Compound & Space group & Case & Theory & HSE06 hole conductivity mass m*$_{cond}$ [m₀] \\
\hline
GeSi7C8 & Pmm2 & carriers: both & a thermal average over PBEsol's bands (fitted to HSE06's, with spin-orbit coupling) & 0.544 \\